First-principles data

With SevenNet-l3i5 (machine-learned potential), we obtain for Al2TaZn (I4/mmm) a lowest optical phonon at the zone centre (negative if imaginary) of 100.8 cm⁻¹.
With DFT (PBEsol), we obtain for Ca2Te3Y (P-3m1) a lowest optical phonon at the zone centre (negative if imaginary) of 73.45 cm⁻¹.
Calculations on MnIrCoPb (F-43m) with PET-OMat-S (machine-learned potential) yield a lowest optical phonon at the zone centre (negative if imaginary) of 136.9 cm⁻¹.
With DFT (PBEsol), we obtain for Ir4MgSc (F-43m) a lowest optical phonon at the zone centre (negative if imaginary) of -33.69 cm⁻¹.
With PET-OMat-S (machine-learned potential), we obtain for LuMg3Te4 (Cmmm) a lowest optical phonon at the zone centre (negative if imaginary) of 41.13 cm⁻¹.
Calculations on BiIn2Se (P4/mmm) with HISS yield a lowest optical phonon at the zone centre (negative if imaginary) of -55.63 cm⁻¹.
Calculations on BiCdPSr2 (P21/m) with MACE-MPA-0 (machine-learned potential) yield a lowest optical phonon at the zone centre (negative if imaginary) of 31.69 cm⁻¹.
With MACE-MPA-0 (machine-learned potential), we obtain for NNiZn (P4/mmm) a lowest optical phonon at the zone centre (negative if imaginary) of -72.08 cm⁻¹.
Calculations on Ag2InSb (P4/mmm) with PET-OMAD-S (machine-learned potential) yield a lowest optical phonon at the zone centre (negative if imaginary) of -66.90 cm⁻¹.
With PET-OMAD-S (machine-learned potential), we obtain for InAl6P2As5 (Imm2) a lowest optical phonon at the zone centre (negative if imaginary) of 45.71 cm⁻¹.
Calculations on SnAl2C (R-3m) with DFT (PBEsol) yield a lowest optical phonon at the zone centre (negative if imaginary) of 28.17 cm⁻¹.
Calculations on BaAgAl3 (I4mm) with HSE06 hybrid DFT yield a lowest optical phonon at the zone centre (negative if imaginary) of 93.55 cm⁻¹.
With DFT (PBEsol), we obtain for As2Co5Sn (Immm) a lowest optical phonon at the zone centre (negative if imaginary) of 31.27 cm⁻¹.
Calculations on Ag3La4Ru (Pmm2) with r2SCAN meta-GGA yield a lowest optical phonon at the zone centre (negative if imaginary) of 28.41 cm⁻¹.
Calculations on Al4Co2CuNi (Amm2) with PET-OMat-S (machine-learned potential) yield a lowest optical phonon at the zone centre (negative if imaginary) of 96.57 cm⁻¹.
Calculations on Mg2Hg2S3Se (R3m) with PET-OMAD-S (machine-learned potential) yield a lowest optical phonon at the zone centre (negative if imaginary) of 20.18 cm⁻¹.
With PET-OMat-S (machine-learned potential), we obtain for MnFe2PtCo2 (Cmmm) a lowest optical phonon at the zone centre (negative if imaginary) of 67.12 cm⁻¹.
Calculations on a sheet of TiS2 (+3% biaxial strain in its plane) with DFT-LDA yield a lowest optical phonon at the zone centre (negative if imaginary) of 144.3 cm⁻¹.
With PET-OMat-S (machine-learned potential), we obtain for Mn2Fe3Co2 (I4mm) a lowest optical phonon at the zone centre (negative if imaginary) of 84.72 cm⁻¹.
With PET-MAD-S 1.6 (machine-learned potential), we obtain for Br2Cl4K2Te (I4/mmm) a lowest optical phonon at the zone centre (negative if imaginary) of -51.82 cm⁻¹.
With PET-OMAD-S (machine-learned potential), we obtain for Al3As5Ga2 (Cm) a lowest optical phonon at the zone centre (negative if imaginary) of 66.00 cm⁻¹.
Calculations on C10H14O4Pt (P-1) with PET-OMat-S+D3(BJ) (machine-learned potential) yield a lowest optical phonon at the zone centre (negative if imaginary) of 72.11 cm⁻¹.
Calculations on Ta8Zn (I4/mmm) with PET-OMAD-S (machine-learned potential) yield a lowest optical phonon at the zone centre (negative if imaginary) of 61.59 cm⁻¹.
With MACE-MPA-0 (machine-learned potential), we obtain for Al3Ca2MgNi4 (P-4m2) a lowest optical phonon at the zone centre (negative if imaginary) of 29.53 cm⁻¹.